Simulation summary

r²SCAN+rVV10 shifted to the HSE06 gap predicts that Na<sub>3</sub>CeY<sub>3</sub>Se<sub>8</sub> (space group R-3m, #166) has a n<sub>o</sub>(589 nm) of 2.72 and a c-axis refractive index at 589 nm of 2.41.

r2SCAN predicts that HfFeSn (space group P-62m, #189) has an atomic volume of 17.7 A^3/atom.

r2SCAN predicts that Pt<sub>9</sub>CuSn<sub>2</sub> (space group P4/mmm, #123) has a C<sub>abs</sub>/V of a small sphere in water (400–700 nm) of 12 μm²/μm³ and a C<sub>abs</sub>/V of a small sphere in water (700–1350 nm) of 3.2 μm²/μm³.

r²SCAN shifted to the HSE06 gap gives Fe2Ge3 (space group P-4c2) a calculated onset energy in excess of the band gap E<sub>g</sub> of 0.31 eV, a photon energy hν at the 10 per micron onset of direct absorption of 0.82 eV, a direct-transition absorption coefficient α(589 nm) of 60 per μm and a theoretical maximum power conversion efficiency of a 0.5 μm thick solar cell from direct absorption of 0.6 %.